DFT results

With optB88-vdW//rev-vdW-DF2, we obtain for the reaction CHC* → CH* + C* on N-terminated ε-TaN(10-11) (remark: the same calculation in rev-vdW-DF2 missed its lab check) a reaction barrier measured from the adsorbed reactant of 2.35 eV.
Calculations on La-substituted polar orthorhombic Hf0.5Zr0.5O2 with La on 6.25% of cation sites and 1.56% of the O sites vacant to compensate it (uniform cation-plane-crossing switching path through Pbcm (oxygen crosses), (111) film, ε_biax = -3%, one quasirandom Hf15Zr15La2O63 cell) with PBEsol (remark: the same calculation in r2SCAN+rVV10 missed its lab check; real films switch at far lower fields) yield an E_c (intrinsic, max. path slope, forward) of 13.9 MV/cm and an E_c,int from the path's maximum slope, backward direction of 14.0 MV/cm.
Calculations on wurtzite-structure Al0.75Sc0.25N with 8.33% of its cation sites occupied by Lu (unstressed, disorder represented by a single Al32Sc12Lu4N48 quasirandom cell) with HSE06 (remark: the same calculation in r2SCAN+rVV10 missed its lab check) yield a high-frequency dielectric constant perpendicular to the c axis of 4.76 and a high-frequency dielectric constant parallel to the c axis of 4.96.
Calculations on Sr2HfO4 (Ruddlesden-Popper) ((001)-oriented film under 0% biaxial strain, space group P42/ncm, axes of the ideal Ruddlesden-Popper cell with a ≤ b, single domain, 0 K, constant strain) with PBEsol (remark: not checked against measurements) yield a ΔD/(ε_0 ΔE) normal to the film between E = ±1 MV/cm of 14.7, an out-of-plane induced polarization at 1 MV/cm of 1.21 μC cm⁻² and a stored energy density U (E = 1 MV/cm, out of plane) of 0.61 J/cm³.